Computed values

formula; space group; theory; shear modulus [GPa]; elastic modulus (E) [GPa]
In2BaTe4; I422, no. 97; r2SCAN meta-GGA; 14; 34
Cd2Nb2O7; Fd-3m; r2SCAN meta-GGA; 86; 221
CrAlY2O6; P2_1/c, no. 14; r²SCAN+U; 114; 289
Hf2Pb2BaS7; Cmc2_1, no. 36; r2SCAN meta-GGA; 21; 57
AuScSe2; R-3m; r²SCAN+rVV10; 12; 35
IrPSe; P2_13, no. 198; r²SCAN+rVV10; 127; 312
TaAcO4; P2/c, no. 13; r²SCAN+rVV10; 58; 153
ordered BSe0.5S0.5; R3m, no. 160; r²SCAN+rVV10; 44; 104